Task: estimate the DFT-r2SCAN result for LaY2MgN (space group P4/mmm, No. 123).
Answer: 450 nm reflectance 45 %, 550 nm reflectance 58 %, 633 nm reflectance 48 % and 650 nm reflectance 48 %

Q: What does DFT-r2SCAN give for Y2MnRu3 (space group P6_3/mmc, No. 194)?
A: The 450 nm reflectance is 58 %, the 550 nm reflectance is 58 %, the 633 nm reflectance is 59 % and the 650 nm reflectance is 59 %.

Task: estimate the r²SCAN+rVV10 result for Y2SnTe (space group I4_1/amd, No. 141).
Answer: 450 nm reflectance 37 %, 550 nm reflectance 39 %, 633 nm reflectance 39 % and 650 nm reflectance 39 %

Task: estimate the DFT-r2SCAN result for Ba2Mg4Sn3Bi (space group P-4m2, No. 115).
Answer: 450 nm reflectance 56 %, 550 nm reflectance 51 %, 633 nm reflectance 44 % and 650 nm reflectance 43 %